First-principles data

According to r2SCAN meta-GGA, NbN (No. 186) has a formation enthalpy of -0.90 eV per atom. When NbN (phase not stated) is measured, the formation enthalpy is -237.7 kJ/mol (298 K).